First-principles data

Within PET-OMat-S (machine-learned potential), Al₆AgPtRu₂ (No. 38) is found to have a volume of 14.6 Å³/atom.
Within SOGGA, Ru₆BSi₂ (No. 189) is found to have a volume of 12.1 Å³/atom.
AuAg₂Pt₃Mg₆Ba₃ (No. 42) ((010) in-plane biaxial strain of +1.5%) was studied in PET-OMAD-S (machine-learned potential), where its volume equals 24.0 Å³/atom.
Within PBEsol, IrMoNb₂ (No. 123) is found to have a volume of 16.1 Å³/atom.
Cu₇Ag (No. 225) was studied in MACE-MPA-0 (machine-learned potential), where its volume equals 12.9 Å³/atom.
Within EAM (force field), CuCoTi (No. 129) (remark: doubtful: it relaxed to a cell whose proportions differ from the given one's by over 8%) is found to have a volume of 13.4 Å³/atom.
ordered Ir₂Si₀.₅Ge₀.₅ (No. 31) was studied in r2SCAN, where its volume equals 13.9 Å³/atom.
AgTlO2 (R-3m) was studied in r2SCAN, where its volume equals 16.3 Å³/atom.